Compound & Symmetry & Case & Method & Remark & Result \\
\hline
RuWO5 & Amm2 & sulfur substitutional on oxygen (S_O) (next to 2 Ru and 1 W), 1-in-20 replacement & AM05 & doubtful: it includes the strain energy of another functional's geometry & substitution energy 2.92 eV \\
L1₁-ordered PtCu & - & titanium substitutional on copper (Ti_Cu), 1-in-16 replacement & r2SCAN+SOC & - & electronic density of states near the Fermi level (within about 0.4 eV) 0.472 states/eV per atom \\